1. Hf₄Pd₂AgAu₅ intermetallic (No. 107), I4mm site ordering, fraction of unlike pairs = 10%: MACE-MPA-0 (machine-learned potential) energy relative to the I4mm ordering with 40% unlike pairs 7.253 meV/atom